First-principles data

- β-Si3N4 (0001) surface with NH2 and NH densities of 6.0 and 6.0 nm⁻², respectively, reaction Hf-N-H* + WF6 → Hf-N-WF5* + HF (next cycle's ligand exchange; following N-H* + HfCl4 → N-HfCl3* + HCl and then N-HfCl3* + NH3 → N-HfCl2(NH2)* + HCl and then N-HfCl2(NH2)* + NH3 → N-HfCl(NH2)2* + HCl and then N-HfCl(NH2)2* + NH3 → N-Hf(NH2)3* + HCl; the grafted Hf is bonded to one N and two NH2 of the surface), 1.50 nm² slab cell: HSE06-D3(BJ)//r²SCAN+rVV10 (remark: not checked against measurements) adsorption energy before reaction (negative if bound) -1.73 eV
- gas-phase dissociative ionization e⁻ + SiH2Ph → SiH2⁺ + Ph + 2 e⁻: B2GP-PLYP-D3(BJ)//ωB97X-D3(BJ) (remark: not checked against measurements) thermochemical threshold energy at 0 K 12.24 eV
- wurtzite AlN in P63mc, Re on Al's site, in its lowest form at each charge: r²SCAN (remark: not checked against measurements) transition level above valence band (+2/+1) 1.91 eV, pressure coefficient of the transition level's height above the valence band (+2/+1) -7 meV/GPa, pressure coefficient of the transition level's depth below the conduction band (+2/+1) 49 meV/GPa
- reaction SiH2Cl2* → SiH2Cl* + Cl* on Si-terminated CoSi2(111) precovered with 6.3 CH2CHCH2 per nm², simulation cell of 1.12 nm² in the surface plane: rev-vdW-DF2 (remark: this method missed its lab check on clean surfaces' barriers; the surface itself rearranges; the layer rearranges into a higher form than its reference, and a lower one may exist; the search may have missed a lower arrangement of the layer; only an estimate, as no saddle converged) activation barrier from the adsorbed reactant 6.88 eV, reverse activation barrier from the separately adsorbed products 6.14 eV
- C substituting for one Ru atom at a depth of 4.6 Å in Ru(10-10), C does not stay on-site when relaxed: RPBE on rescaled rev-vdW-DF2 geometries (remark: the same calculation in rev-vdW-DF2 missed its lab check on pure metals) substitution energy (C taken from gaseous CH4 minus 2 H2, Ru returned to solid Ru) 4.68 eV
- methylated amorphous SiO2 as a model for SiOCH, with 2.8 Si–CH3 nm⁻² and 1.4 OH nm⁻², (tert-butylimido)tris(dimethylamido)tantalum adsorbed, lateral cell area: 1.45 nm²: r²SCAN+rVV10 (remark: not checked against measurements; one patch of a glass that a learned potential made; the slab may have a lower form) molecular adsorption energy (negative if bound) -1.10 eV
- t-ZrO2 (space group P42/nmc) co-doped with 6.25% Y and 6.25% Ga on cation sites plus 3.12% compensating V_O per O site, fully relaxed, single Zr28Y2Ga2O62 SQS: r²SCAN+rVV10 effective coordination number of Y 7.8, mean bond length of Y 2.324 Å, effective coordination number of Zr 6.6, mean bond length of Zr 2.149 Å, effective coordination number of Ga 4.1, mean bond length of Ga 1.894 Å
- O2 adsorbed on Ni(111): rev-vdW-DF2 shortest bond from adsorbate O to surface Ni 1.81 Å, O-O bond length within the adsorbate 1.46 Å
- a free-standing (110) film of 8 cation layers cut from monoclinic (P21/c) ZrO2, with 5 H2O taken up on each face per 39 Å² cell: LDA on r²SCAN+rVV10 geometries (remark: not checked against measurements; some molecules are loosely bound and turn easily; sensitive to the arrangement of H) magnitude of the difference between its faces' vacuum levels 0.00 eV
- elementary step Al(CH3CH(CH2)CH3)Cl2* → Cl* + Al(CH3CH(CH2)CH3)Cl* on the Al termination of Al3Ta(110): rev-vdW-DF2 (remark: this method missed its lab check) activation barrier from the adsorbed reactant 0.52 eV, energy of the transition state relative to the gas-phase reactant -1.64 eV
- amorphous InGaZnO4, Zn atom (with a share of the trapped electrons; neighbours O at 2.02, 2.04 and 2.08 Å; nearest metal In at 2.63 Å; 2.39 Å from the defect) at interstitial H (charge -1; as a hydroxyl; nearest metals Ga at 2.2 Å, Zn at 2.4 Å, Ga at 2.4 Å, In at 2.9 Å and Ga at 3.0 Å): LAK ΔSCF on r²SCAN geometries (remark: not checked against measurements; a learned potential made the glass; metals trap two of the electrons, and in HSE06 such forms are almost never as stable as charge +1; includes a lasting rearrangement of the glass; without the cell's charged background, about 0.2 eV higher per unit of positive charge) core-level Zn 2p binding-energy shift (relative to its element's mean in the defect-free film) 0.25 eV
- Mn at the Σ11 (113)[1-10] symmetric tilt grain boundary in fcc Rh, substituting for Rh, 8.35 solute atoms per nm²: PBEsol + Landauer transport (remark: the same calculation in r2SCAN missed its lab check on pure metals' clean boundaries; what a magnetic solute adds depends strongly on the functional; may not be converged) specific resistance of one spin channel alone (spin up) 0.572 fΩ m², specific resistance of one spin channel alone (spin down) 1.33 fΩ m²
- surface reaction I2_ads → 2 I_ads at the Al/Sc-terminated (111) surface of Al3Sc: RPBE//rev-vdW-DF2 (remark: no saddle, as the path falls straight to the products; a reactant or product has no intact minimum) energy of the proposed path's top relative to the gas-phase reactant -1.17 eV
- breakdown of SiH3N(CH3)2 already adsorbed on Co/Si-terminated CoSi(100) into N(CH3)2* and SiH3*: rev-vdW-DF2 (remark: this method missed its lab check; it probably has a faster way to split) activation barrier from the adsorbed reactant 1.02 eV, energy of the transition state relative to the gas-phase reactant -1.03 eV
- a 2-atom Ru cluster on a free monolayer of MoS2, with one top S in 16 missing, lowest heaped or upright form: r²SCAN+rVV10 (remark: the heaped form may be barely stable, or a saddle) shortest Ru-Ru distance within the cluster 2.25 Å, shortest distance to a surface S atom 2.21 Å, net Bader charge on the cluster 0.47 e, net Hirshfeld spin moment on the cluster 3.3 μB, adhesion energy against the free cluster frozen in this shape (positive if bound) 2.66 eV
- superlattice of alternating rutile TiO2 and HfO2 layers in the (001) orientation, 1 and 3 cation planes in turn, stress-free, space group Cmmm, the ideal rutile cell's axes a ≤ b: GGA-PBEsol (remark: the same calculation in r2SCAN+rVV10 missed its lab check; undoped rutile TiO2 comes out much too soft) soft-mode frequency along a 169 cm-1, soft-mode frequency along b 169 cm-1, soft-mode frequency along c 82 cm-1, soft-mode share of the ionic permittivity along a 0.36, soft-mode share of the ionic permittivity along b 0.36, soft-mode share of the ionic permittivity along c 0.32
- gas-phase reaction Zn(acac)2 + HF → ZnF(acac) + Hacac, acac: acetylacetonato: r²SCAN-D4//PBE0-D3(BJ) (remark: not checked against measurements; the saddle lies below the separated products; the barrier from the reactants' complex may be much higher) activation enthalpy at 298 K (one step, from separated reactants) -3.8 kJ/mol
- CHNH(ads) on CoAl(110) with Al/Co termination: rev-vdW-DF2 shortest bond from adsorbate C to surface Co 1.90 Å, shortest bond from adsorbate C to surface Al 2.42 Å, shortest bond from adsorbate N to surface Al 1.94 Å, shortest bond from adsorbate N to surface Co 2.01 Å, C-H bond length within the adsorbate 1.10 Å, C-N bond length within the adsorbate 1.39 Å
- B + Rb system (two neutral atoms in free space), lowest electronic state obtained, classical binary collision, repulsive part of the potential only, rubidium on boron at rest, incident energy in the lab frame: scalar-relativistic r²SCAN (remark: not checked against measurements) nuclear stopping cross section (at 891 eV) 453 eV Å², nuclear stopping cross section (at 2672 eV) 718 eV Å², nuclear stopping cross section (at 8906 eV) 1030 eV Å², nuclear stopping cross section (at 26719 eV) 1260 eV Å²
- gaseous ZrCl2(NH2)⁻, singlet, anion of: amidodichlorozirconium: ωB97X-D3(BJ) Hirshfeld charge on the Zr atom 0.01 e, Hirshfeld charge on each Cl atom -0.36 e, Hirshfeld charge on the amido ligand -0.28 e
- gaseous CoI2⁺, quintet, cation of: cobalt diiodide: B2GP-PLYP-D3(BJ)//ωB97X-D3(BJ) (remark: the triplet is spin-contaminated, so the true gap may differ much; a ground state's spin is unsure) electronic energy of the triplet relative to the quintet 0.54 eV
- gas-phase dissociative electron attachment e⁻ + HfCl3(NMe2) → HfCl2(NMe2) + Cl⁻: r²SCAN-D4//ωB97X-D3(BJ) (remark: not checked against measurements) thermochemical threshold energy at 0 K 1.72 eV
- gaseous ICl3, name: iodine trichloride: CCSD(T)//ωB97X-D3(BJ) (remark: not checked against measurements) vertical ionization energy 10.30 eV, adiabatic ionization energy (the cation is rearranged) 9.61 eV, vertical electron affinity 2.39 eV, adiabatic electron affinity 3.61 eV, anion vertical detachment energy 4.32 eV
- rutile SnO2 in P42/mnm, missing O atom, charge +1, spin 1/2, about C2v symmetry, nucleus: Sn with 6 O at 2.05 to 2.08 Å, 3.78 Å from the atom with the most spin, mean of 2 alike: HSE (remark: the isotropic part lacks core polarization) isotropic ¹¹⁹Sn hyperfine coupling a -174 MHz, axial ¹¹⁹Sn hyperfine coupling b (A∥ = a + 2b) -0.15 MHz
- aqueous Si(OSiH3)2F-OSiH3 + OH⁻ reaction (Si–O cleavage, SiO2 cluster model), plus 3 explicit H2O, etchant conc. 1 M, proceeding associatively: DLPNO-CCSD(T)/CBS//B3LYP-D4 plus ωB97M-V/SMD solvation (remark: this method missed its lab check) Gibbs energy of the reactant complex relative to the separated reactants (25 °C) 38.2 kJ/mol, Gibbs energy of the intermediate relative to the separated reactants (adduct, 25 °C) -22.0 kJ/mol, Gibbs energy of the second transition state relative to the separated reactants (Si-O breaks, 25 °C) 31.1 kJ/mol, Gibbs energy of the product complex relative to the separated reactants (25 °C) -16.5 kJ/mol
- gaseous SbEtCl2, name: dichloro(ethyl)antimony: binary-encounter-Bethe (BEB) theory on Hartree-Fock orbitals with an ωB97M-V threshold (remark: not checked against measurements) electron-impact ionization rate coefficient (Maxwellian electrons, kT = 2 eV) 3.7e-16 m³/s, electron-impact ionization rate coefficient (Maxwellian electrons, kT = 3 eV) 3.1e-15 m³/s, electron-impact ionization rate coefficient (Maxwellian electrons, kT = 5 eV) 2.1e-14 m³/s, electron-impact ionization rate coefficient (Maxwellian electrons, kT = 10 eV) 1.1e-13 m³/s
- one Mn atom on defect-free freestanding single-layer InSe: rev-vdW-DF2 on r²SCAN+rVV10 geometries (remark: not checked against measurements; the top is a crossing of two electronic states; may not be converged) barrier to pass through the sheet from its deepest site 0.71 eV
- layered hexagonal (held flat) Al0.67Sc0.33N with Ti on 2.08% of the cation sites and C on 2.08% of the anion sites, stress-free, one quasi-random Al31Sc16TiCN47 cell: GGA-PBEsol (remark: not checked against measurements) lattice constant a 3.440 Å, lattice constant c 4.275 Å
- O vacancy near the interface of amorphous HfO2 on monolayer WSe2, 6.3 Å from interface 2 in a-HfO2, coordinated by 3 Hf: HSE06+D3(BJ) (remark: one site in one model) net spin moment (charge state +1) 1 μB, shortest distance across the vacancy, Hf-Hf (charge state +1) 3.32 Å, largest Hirshfeld spin of one atom, on Hf (charge state +1) 0.31 μB
- the gas-phase dissociative ionization e⁻ + Nb(NEt2)3 → Nb(NEt2)2⁺ (rearranged) + NEt2 + 2 e⁻: PBE0-D3(BJ)//ωB97X-D3(BJ) (remark: not checked against measurements) thermochemical threshold energy at 0 K 8.58 eV
- 2H-WS2 in P63/mmc, Ag replacing W, Δμi = 0 for all elements, relative to the elemental phases: r²SCAN+rVV10 with HSE06 band edges (remark: not checked against measurements) formation energy with Fermi level in mid gap 6.42 eV, most stable charge with Fermi level in mid gap -1 e
- diamond-cubic Ge in Fd-3m, K diffusing interstitially, path: the lowest for long-range travel, charge +1: HSE migration barrier 1.42 eV